Computed values

According to r²SCAN, Al2GaCuIr2Ti3 (Amm2) has a magnetisation of 0.007 T and a spin polarisation at Fermi level of -26 %.
At the r2SCAN+U level, FeCsAsF6 (C2) shows a magnetisation of 0.27 T.
According to r2SCAN+rVV10, NaGeVS3 (P21/m) has a magnetisation of 0.19 T.
According to r2SCAN+rVV10, Tl3Sc2CrTe6 (C2/m) has a magnetisation of 0.099 T and a spin polarisation at Fermi level of 77 %.
According to r²SCAN, MnAgTeO6 (P-31c) has a magnetisation of 0.22 T and a spin polarisation at Fermi level of 100 %.
According to r2SCAN+U, MoScSr2O6 (P21/c) has a magnetisation of 0.090 T.
According to r2SCAN+rVV10, Pu2AcK3S6 (C2/m) has a magnetisation of 0.35 T.
According to r2SCAN+U, Ni2FePdO6 (R3) has a magnetisation of 0.23 T and a spin polarisation at Fermi level of -100 %.
At the r²SCAN level, AuPd3 (Pmmn) shows a magnetisation of 0.15 T and a spin polarisation at Fermi level of -72 %.
According to r²SCAN, CoHC5O4 (C2/m) has a magnetisation of 0.32 T.
According to r²SCAN, NpO5S (C2/c) has a magnetisation of 0.31 T.
At the r2SCAN+U level, PuK2CsCl6 (R3) shows a magnetisation of 0.16 T.
At the r²SCAN level, Pt5Rh6Ni (Immm) shows a magnetisation of 0.35 T and a spin polarisation at Fermi level of 0.0 %.
At the r²SCAN level, TaInCoS3 (P21/m) shows a magnetisation of 0.12 T and a spin polarisation at Fermi level of -32 %.
According to r²SCAN, NiCu6GeS8 (F-43m) has a magnetisation of 0.034 T and a spin polarisation at Fermi level of -7 %.
According to r²SCAN, Na4SbO5 (I4) has a magnetisation of 0.091 T.
At the r²SCAN level, Co9HfLa2 (R-3m) shows a magnetisation of 0.76 T and a spin polarisation at Fermi level of -53 %.
At the r²SCAN level, Mg2LaCa (P4/mmm) shows a magnetisation of 0.037 T and a spin polarisation at Fermi level of 1 %.
According to r2SCAN+U, PuPbTlBr6 (P-31c) has a magnetisation of 0.16 T.
At the r²SCAN level, Ti8CoAg3 (P4/mmm) shows a magnetisation of 0.033 T and a spin polarisation at Fermi level of 4 %.
At the r²SCAN level, Gd5Si4 (Pnma) shows a magnetisation of 2.05 T and a spin polarisation at Fermi level of 100 %. Measurements on it find a saturation moment per atom of 4.02 μB (orthorhombic).
At the r2SCAN+U level, CrTiO4 (P2/c) shows a magnetisation of 0.40 T.
At the r²SCAN level, PdCo (Cmcm) shows a magnetisation of 1.06 T and a spin polarisation at Fermi level of -60 %. When PdCo (phase not stated) is measured, the saturation moment per atom is 1.16 μB.
According to r2SCAN+rVV10, Ba6RhTe2I3 (C2/m) has a magnetisation of 0.023 T and a spin polarisation at Fermi level of 3 %.
At the r²SCAN level, Fe4MgP12 (Im-3) shows a magnetisation of 0.080 T and a spin polarisation at Fermi level of -77 %.
At the r2SCAN+U level, CoSr2O4 (Pmmn) shows a magnetisation of 0.38 T and a spin polarisation at Fermi level of 100 %.
According to r2SCAN+U, spinel MnFe2O4 (Fd-3m) has a magnetisation of 0.75 T. Experimentally, it has a saturation magnetisation of 0.48 T (spinel, 293 K).
According to r²SCAN, Ga6IrCo5 (Cmmm) has a magnetisation of 0.020 T and a spin polarisation at Fermi level of 2 %.
At the r2SCAN+rVV10 level, PuHg3S2Cl6 (C2/m) shows a magnetisation of 0.14 T.
At the r²SCAN level, LiPuSe2 (R-3m) shows a magnetisation of 0.59 T.
According to r²SCAN, lacunar spinel Mo4AlS8 (F-43m) has a magnetisation of 0.050 T.
According to r2SCAN+rVV10, C6H6CoN8O4 (C2/c) has a magnetisation of 0.15 T.